crystal  symmetry  system  functional  remark  near-Fermi-level density of states (DOS, window half-width ≈ 0.2 eV) [states/eV per atom]
WCoP (001) surface  Pnma  6.7 Å slab  vdW-DF  doubtful: the average over energy may be far from the value at the Fermi level itself, and can even change the other way  0.657